Computed values

Compound; Space group; Case; Theory; Lattice thermal conductivity along c at 300 K by the Boltzmann equation in r2SCAN [W/(m K)]; measured
orthorhombic B2O3; Pbcn, no. 60; temperature: 300; DFT (r2SCAN); 83.61; B2O3 (amorphous): thermal conductivity = 0.58 W/(m K) (300 K)